First-principles data

1. HfO<sub>2</sub>:Nd (12.5 cat%) in the monoclinic P21/c phase with compensating V_O on 3.12% of sites, zero pressure, one Hf<sub>28</sub>Nd<sub>4</sub>O<sub>62</sub> SQS: r2SCAN+rVV10 (remark: not checked against measurements) shortest edge of the pseudocubic cell 5.162 Å, middle edge of the pseudocubic cell 5.223 Å, longest edge of the pseudocubic cell 5.313 Å
2. SiH<sub>3</sub>Cl adsorbed on hydroxylated m-ZrO<sub>2</sub>(-111), 4.5 bridging OH nm⁻², coverage 0.75 × 10¹⁴ cm⁻², molecular state: r2SCAN+rVV10 (remark: not checked against measurements; a bond of the surface opens) adsorption energy (negative if bound) -1.61 eV
3. amorphous In-Ga-Zn oxide (In:Ga:Zn = 1:1:2), In atom (bonded to 5 O and 1 H; to 5 O without the defect; 2.42 Å from the defect) at interstitial H (charge -1; as H on metal; nearest metals Ga at 1.6 Å, Ga at 2.4 Å, In at 2.4 Å, Zn at 2.5 Å and Zn at 3.2 Å): DFT-r2SCAN (remark: not checked against measurements; a learned potential made the glass; usually not the lowest form at this charge; without the cell's charged background, about 0.2 eV higher per unit of positive charge; with the core hole its sign may differ) initial-state In 1s binding-energy shift (relative to its element's mean in the defect-free film) -0.33 eV, initial-state In 1s binding-energy shift (relative to the same atom without the defect) 0.19 eV
4. bare W(110) substrate, ordered monolayer of the carboxylic acid C3H6O2 (R-COOH → RCOO* + ½ H2, R = ethyl), coverage 3.54 molecules nm⁻², 1 per surface cell: BEEF-vdW on rev-vdW-DF2 geometries (remark: not checked against measurements) work function of the uncoated surface 5.05 eV